Calculated properties

At the r²SCAN+rVV10//rev-vdW-DF2 level, CHOH(ads) → COH(ads) + H(ads) on C54-TiSi2(131) (Si/Ti termination, a < b < c) (remark: not checked against measurements) shows a reaction energy for separately adsorbed reactants and products of 0.41 eV.

At the rev-vdW-DF2 level, the reaction Ni(CH3CH(CH3)NCHCHNC(CH3)CH3)(iPr-dad)* → Ni(iPr-dad)* + CH3CH(CH3)NCHCHNC(CH3)CH3* on Ni/Si-terminated NiSi(010) (axes b < a < c) (iPr-dad: 1,4-diisopropyl-1,4-diazabutadiene) (remark: this method puts whole depositions too far uphill; the surface itself rearranges) shows a reaction energy for separately adsorbed reactants and products of -1.93 eV.

According to ωB97M-V//r²SCAN+rVV10, the reaction O-H* + In(NMe2)3 → O-In(NMe2)2* + HNMe2 (first ligand exchange) on hydroxylated beta-Ga2O3 (010) surface with 5.8 terminal and 5.8 bridging OH groups per square nanometre (1.37 nm² supercell) (remark: not checked against measurements) has a reaction energy with both reactants and products at infinite separation of -1.77 eV, a reaction energy ΔE, separated reactants → separated products, at the most favorable site found of -2.82 eV, a product-complex energy relative to the separated reactants (products adsorbed, not yet desorbed) of -1.74 eV and a desorption energy of the gas-phase product of -0.03 eV.

At the r²SCAN on r²SCAN+rVV10 geometries level, the reaction Sn-O + HCl → Sn-Cl + H-O of one molecule with one Sn-O bond in amorphous SnO2 (mean over 3 typical bonds) (remark: the same calculation in r2SCAN+rVV10 missed its lab check on reaction energies; a learned potential made the glass; the search is unsure in glasses with a metal; many such bonds gave no path; at some sites the attacked bond doesn't fully break; at some sites it includes a lasting rearrangement of the glass) shows a ΔEr with respect to the isolated gas molecule and the empty glass host (exothermic if < 0) of 2.61 eV.

According to rev-vdW-DF2, the reaction SiH3Cl* → SiH3* + Cl* on Ru/Si-terminated CsCl-type RuSi(110) precovered with 6.2 CO per nm² (0.97 nm² cell) (remark: not checked against measurements; it may split as it lands; the surface itself rearranges) has a reaction energy for separately adsorbed reactants and products of 0.05 eV.

At the r²SCAN+rVV10 level, the reaction SiCl3* → SiCl2* + Cl* (further dissociation; following Si2Cl6 → SiCl3* + SiCl3*; the grafted Si is bonded to one O of the surface; SiCl3 = trichlorosilyl) on bare α-Al2O3(0001) (1.37 nm² cell) (remark: not checked against measurements; the initial surface has a lower form) shows a reaction energy, E(products) − E(reactants) of -1.75 eV.

According to PBE0-D3(BJ) on r²SCAN+rVV10 geometries, the reaction W-O + HCl → W-Cl + H-O of one molecule with one W-O bond in amorphous WO3 (at one 1.69 Å bond picked as typical, with the attacked W bonded to 5 O, and the leaving O to 1 W) (remark: the same calculation in r2SCAN+rVV10 missed its lab check on reaction energies; a learned potential made the glass; its cells are open ones, with large voids; the search is unsure in glasses with a metal; the attacked bond doesn't fully break) has a ΔEr with respect to the isolated gas molecule and the empty glass host (exothermic if < 0) of 0.02 eV.

At the RPBE//rev-vdW-DF2 level, the reaction CH3OH* → CH3O* + H* on Mo(110) precovered with 5.3 Cl per nm² (1.12 nm² cell) (remark: not checked against measurements) shows a reaction energy for separately adsorbed reactants and products of -0.88 eV.